{"compound": "LiZnPO4", "space_group": "I-4", "system": "(100) face, t_film = 9.5 Å", "method": "optB88-vdW", "computed lowest direct bandgap [eV]": 4.081}
{"compound": "AuAsTe", "space_group": "Pnma", "system": "(010) surface, 9.0 Å film", "method": "hybrid DFT (HSE06)", "computed lowest direct bandgap [eV]": 0.196}
{"compound": "B7N4P3", "space_group": "Cm", "system": "atomically thin sheet, 2-layer slab", "method": "HISS", "computed lowest direct bandgap [eV]": 2.208}
{"compound": "BeZnTe2", "space_group": "Pmc21", "system": "(010) face, t_film = 7.1 Å", "method": "r2SCAN+rVV10", "computed lowest direct bandgap [eV]": 2.511}
{"compound": "BiInTe3", "space_group": "P21/m", "method": "HISS", "computed lowest direct bandgap [eV]": 1.050}
{"compound": "CaZnAs", "space_group": "C2/m", "system": "(010) face, t_film = 6.3 Å", "method": "DFT-LDA", "remark": "doubtful: the gap is so narrow that the bands may be crossed or inverted", "computed lowest direct bandgap [eV]": 0.487}
{"compound": "CuAlSTe", "space_group": "Cc", "system": "(010) surface, 4.0 Å film", "method": "hybrid DFT (HSE06)", "computed lowest direct bandgap [eV]": 3.264}
{"compound": "BaBiS2F", "space_group": "P4/nmm", "system": "(101) surface, 11.8 Å film", "method": "DFT (PBEsol)", "computed lowest direct bandgap [eV]": 0.179}
{"compound": "Cs2RbGaF6", "space_group": "Fm-3m", "system": "(110) face, t_film = 12.9 Å", "method": "HISS", "computed lowest direct bandgap [eV]": 7.970}
{"compound": "La2PAs", "space_group": "R-3m", "system": "(11-20) face, t_film = 8.5 Å", "method": "hybrid DFT (HSE06)", "computed lowest direct bandgap [eV]": 0.857}
{"compound": "Ba2Ag2AsSb", "space_group": "P-6m2", "system": "(11-20) surface, 7.0 Å film", "method": "HISS", "computed lowest direct bandgap [eV]": 0.754}
{"compound": "KTlCdSnTe4", "space_group": "I222", "system": "(010) face, t_film = 16.8 Å", "method": "DFT (PBEsol)", "computed lowest direct bandgap [eV]": 1.160}
{"compound": "La2YScO6", "space_group": "P21/c", "system": "(010) surface, 8.9 Å film", "method": "DFT (r2SCAN)", "computed lowest direct bandgap [eV]": 3.814}
{"compound": "CsRbPdSe2", "space_group": "Imm2", "method": "DFT (r2SCAN)", "computed lowest direct bandgap [eV]": 1.567}
{"compound": "In3Al2N2P3", "space_group": "Imm2", "system": "(100) face, t_film = 7.5 Å", "method": "hybrid DFT (HSE06)", "computed lowest direct bandgap [eV]": 1.299}
{"compound": "RbCaCl3", "space_group": "P4/mbm", "system": "(100) surface, 3.7 Å film", "method": "DFT (PBEsol)", "computed lowest direct bandgap [eV]": 4.391}
{"compound": "LuBiO3", "space_group": "R3c", "method": "hybrid DFT (HSE06)", "computed lowest direct bandgap [eV]": 4.638}
{"compound": "Sc2S3", "space_group": "C2/c", "observed": "Sc2S3 (Fddd): band gap = 2.8 eV", "method": "r2SCAN+D3(BJ)", "computed lowest direct bandgap [eV]": 1.403}
{"compound": "α-cristobalite BeF2", "space_group": "P41212", "system": "(001) face, t_film = 5.0 Å", "method": "hybrid DFT (HSE06)", "computed lowest direct bandgap [eV]": 9.215}
{"compound": "ZrSe2I2", "space_group": "C2/m", "system": "atomically thin sheet, 2-layer slab", "method": "HSE03+SOC", "computed lowest direct bandgap [eV]": 1.764}
{"compound": "BaTlAs", "space_group": "P3m1", "system": "(11-20) face, t_film = 11.5 Å", "method": "hybrid DFT (HSE06)", "computed lowest direct bandgap [eV]": 1.231}
{"compound": "Cs2GeF2Cl4", "space_group": "I4/mmm", "system": "(100) surface, 14.0 Å film", "method": "hybrid DFT (HSE06)", "computed lowest direct bandgap [eV]": 4.708}
{"compound": "BaCuAs", "space_group": "I41md", "system": "(110) face, t_film = 4.7 Å", "method": "HISS", "computed lowest direct bandgap [eV]": 1.020}
{"compound": "Y6NiBr10", "space_group": "P-1", "system": "(001) face, t_film = 8.3 Å", "method": "HISS", "computed lowest direct bandgap [eV]": 1.509}